DFT results

* (10-10) LiIO3 surface (P6_3), film thickness 9.4 Å: HSE06@PBE calculated minimum direct band gap 5.269 eV
* La8Ge5Bi (I-4): MS-PBEl (remark: doubtful: the cell isn't fully relaxed) density of states within about 0.4 eV of the Fermi energy 0.602 states/eV per atom
* HfV3Al2C2 (hafnium vanadium aluminum carbide) (P3m1), neutral C monovacancy (next to 3 Hf and 3 V), 32 atoms per supercell, pure elements as reference: HSE06 hybrid DFT (remark: doubtful: it includes the strain energy of another functional's geometry) defect formation enthalpy ΔHf 2.95 eV
* intermetallic Nb14VSn (P4/mmm), neutral Nb monovacancy (site 2 of 5), 32 atoms per supercell, pure elements as reference: MACE-MPA-0 (machine-learned potential) defect formation enthalpy ΔHf 2.23 eV